Simulation summary

## dizirconium silicide (Zr<sub>2</sub>Si) in I4/mmm
r²SCAN+D3(BJ) results
D(E) averaged from about 0.2 eV below to about 0.2 eV above E<sub>F</sub>: 0.559 states/eV per atom
ΔE relative to I4/mcm: 101.2 meV atom⁻¹

## LaPt<sub>3</sub> in Pm-3m
DFT (r2SCAN) results
D(E) averaged from about 0.2 eV below to about 0.2 eV above E<sub>F</sub>: 0.553 states/eV per atom
average band velocity magnitude at E<sub>F</sub>: 4.708 10⁵ m/s
G<sub>H</sub>: 52.34 GPa
Hill-averaged Young's modulus: 141.3 GPa
C11: 213.8 GPa
C12: 129.3 GPa

## Ni<sub>2</sub>Se in Cmcm, uniaxially strained by +1% along [001]
hybrid DFT (HSE06) results
D(E) averaged from about 0.2 eV below to about 0.2 eV above E<sub>F</sub>: 0.513 states/eV per atom

## PbHgTe2 in P4/mmm
WC results
D(E) averaged from about 0.2 eV below to about 0.2 eV above E<sub>F</sub>: 0.560 states/eV per atom

## VAsSiO in Pmma
SOGGA11 results
D(E) averaged from about 0.2 eV below to about 0.2 eV above E<sub>F</sub>: 0.562 states/eV per atom
spin polarization near E<sub>F</sub>: 20.45 %
maximum site-projected spin moment: 1.250 μB

## Co<sub>2</sub>Ga<sub>3</sub> in P-3m1
LDA (VWN) results
D(E) averaged from about 0.2 eV below to about 0.2 eV above E<sub>F</sub>: 0.827 states/eV per atom

## La<sub>3</sub>Ag<sub>3</sub>Si<sub>2</sub>Ge in P-62m, using the Gd<sub>3</sub>Ag<sub>3</sub>Si<sub>2</sub>Ge cell parameters
DFT (r2SCAN) results
D(E) averaged from about 0.2 eV below to about 0.2 eV above E<sub>F</sub>: 0.176 states/eV per atom
G<sub>H</sub>: 46.72 GPa
Hill-averaged Young's modulus: 123.8 GPa
C11: 151.9 GPa
C12: 79.06 GPa
C13: 108.2 GPa

## TiTaRu<sub>2</sub>Ga<sub>4</sub> in P4mm
optB86b-vdW results
D(E) averaged from about 0.2 eV below to about 0.2 eV above E<sub>F</sub>: 0.700 states/eV per atom

## Y<sub>6</sub>Ga<sub>2</sub>N in Fm-3m
DFT (PBEsol) results
D(E) averaged from about 0.2 eV below to about 0.2 eV above E<sub>F</sub>: 0.625 states/eV per atom
G<sub>H</sub>: 45.33 GPa
Hill-averaged Young's modulus: 111.1 GPa
C11: 122.1 GPa
C12: 40.07 GPa
C44: 48.44 GPa

## Zr<sub>2</sub>CoNiSi<sub>2</sub> in C2/m, uniaxially strained by -1.5% along [100]
HSE12s results
D(E) averaged from about 0.2 eV below to about 0.2 eV above E<sub>F</sub>: 0.353 states/eV per atom
E<sub>strain</sub>: 3.077 meV atom⁻¹
σ<sub>uniaxial</sub> (tensile > 0): -4.486 GPa

## NbPtCu<sub>4</sub> in F-43m
SG4 results
D(E) averaged from about 0.2 eV below to about 0.2 eV above E<sub>F</sub>: 0.594 states/eV per atom

## SmSF in P4/nmm
r²SCAN+SOC results
D(E) averaged from about 0.2 eV below to about 0.2 eV above E<sub>F</sub>: 0.875 states/eV per atom
maximum site-projected spin moment: 4.955 μB
largest absolute orbital contribution to an atom's magnetic moment: 0.476 μB

## ScCoF6 in R-3
DFT (r2SCAN) results
remark: doubtful: the average over energy may be far from the value at the Fermi level itself, and can even change the other way
D(E) averaged from about 0.2 eV below to about 0.2 eV above E<sub>F</sub>: 0.657 states/eV per atom

## CoSn<sub>8</sub> in P-62m
hybrid DFT (HSE06) results
remark: doubtful
D(E) averaged from about 0.2 eV below to about 0.2 eV above E<sub>F</sub>: 0.423 states/eV per atom

## Sn<sub>3</sub>SSe<sub>3</sub>Te<sub>2</sub> in P3m1
TM results
D(E) averaged from about 0.2 eV below to about 0.2 eV above E<sub>F</sub>: 0.227 states/eV per atom

## silver(II) fluoride (AgF<sub>2</sub>) in Cmce
TM results
D(E) averaged from about 0.2 eV below to about 0.2 eV above E<sub>F</sub>: 0.571 states/eV per atom

## RhCo6Pt in P-6m2
rVV10 results
D(E) averaged from about 0.2 eV below to about 0.2 eV above E<sub>F</sub>: 0.833 states/eV per atom
spin polarization near E<sub>F</sub>: -40.93 %
maximum site-projected spin moment: 1.715 μB

## TiCo<sub>7</sub> in Fm-3m, -1.5% isotropic strain within the (001) plane
vdW-DF2 results
D(E) averaged from about 0.2 eV below to about 0.2 eV above E<sub>F</sub>: 1.386 states/eV per atom
spin polarization near E<sub>F</sub>: -27.47 %
maximum site-projected spin moment: 1.226 μB

## V3InN in Cmcm
BEEF-vdW results
D(E) averaged from about 0.2 eV below to about 0.2 eV above E<sub>F</sub>: 0.842 states/eV per atom

## CuInGe<sub>2</sub>O<sub>6</sub> in R3, using the CuInSi<sub>2</sub>O<sub>6</sub> cell parameters
DFT (PBEsol) results
D(E) averaged from about 0.2 eV below to about 0.2 eV above E<sub>F</sub>: 0.371 states/eV per atom

## Co<sub>6</sub>BGe<sub>2</sub> in P-62m
PBEsol+SOC results
D(E) averaged from about 0.2 eV below to about 0.2 eV above E<sub>F</sub>: 1.098 states/eV per atom
maximum site-projected spin moment: 1.003 μB
largest absolute orbital contribution to an atom's magnetic moment: 0.046 μB

## TiNbO4 in I-4m2, on the lattice of HfNbO4
DFT (r2SCAN) results
remark: doubtful: the cells may be in different spin or electronic states, so their differences needn't come from the stated change
D(E) averaged from about 0.2 eV below to about 0.2 eV above E<sub>F</sub>: 0.375 states/eV per atom

## ZrScGa<sub>4</sub> in P6/mmm
r²SCAN+SOC results
D(E) averaged from about 0.2 eV below to about 0.2 eV above E<sub>F</sub>: 0.269 states/eV per atom

## SnSiTe<sub>3</sub> in P-31m, +0.75% isotropic strain within the (0001) plane
rev-vdW-DF2 results
D(E) averaged from about 0.2 eV below to about 0.2 eV above E<sub>F</sub>: 0.433 states/eV per atom
E<sub>strain</sub>: 0.639 meV atom⁻¹
mean in-plane stress σ<sub>∥</sub> (positive = tensile): 0.474 GPa

## MnFe<sub>5</sub>PtCo in Amm2, P = 5 GPa
TASK results
D(E) averaged from about 0.2 eV below to about 0.2 eV above E<sub>F</sub>: 0.441 states/eV per atom
spin polarization near E<sub>F</sub>: -46.67 %
maximum site-projected spin moment: 3.524 μB

## In<sub>4</sub>N<sub>2</sub>PSb in Amm2
DFT (r2SCAN) results
D(E) averaged from about 0.2 eV below to about 0.2 eV above E<sub>F</sub>: 0.142 states/eV per atom

## FeCo<sub>2</sub>PtN in P4/mmm, +2% isotropic strain within the (001) plane
TPSS results
D(E) averaged from about 0.2 eV below to about 0.2 eV above E<sub>F</sub>: 0.680 states/eV per atom
spin polarization near E<sub>F</sub>: -68.92 %
maximum site-projected spin moment: 2.542 μB

## ordered TaMn<sub>2</sub>Ge<sub>0.5</sub>Si<sub>0.5</sub> in P4/mmm, using the V<sub>2</sub>Mn<sub>4</sub>GeSi cell parameters
DFT (r2SCAN) results
D(E) averaged from about 0.2 eV below to about 0.2 eV above E<sub>F</sub>: 0.846 states/eV per atom
G<sub>H</sub>: 159.6 GPa
Hill-averaged Young's modulus: 420.5 GPa
C11: 588.8 GPa
C12: 267.1 GPa
C13: 270.1 GPa

## Ir2Ni2Ge3Si in Pm, +3% biaxial strain in the (010) plane
rSCAN results
D(E) averaged from about 0.2 eV below to about 0.2 eV above E<sub>F</sub>: 0.370 states/eV per atom

## PdCu<sub>2</sub>Cd<sub>2</sub> in R-3m
r²SCAN+D3(BJ) results
D(E) averaged from about 0.2 eV below to about 0.2 eV above E<sub>F</sub>: 0.287 states/eV per atom

## WMoRuCo in Pmm2
DFT (r2SCAN) results
D(E) averaged from about 0.2 eV below to about 0.2 eV above E<sub>F</sub>: 1.015 states/eV per atom
average band velocity magnitude at E<sub>F</sub>: 3.625 10⁵ m/s

## La3Pt2AuIn3 in P-62m
DFT (r2SCAN) results
D(E) averaged from about 0.2 eV below to about 0.2 eV above E<sub>F</sub>: 0.614 states/eV per atom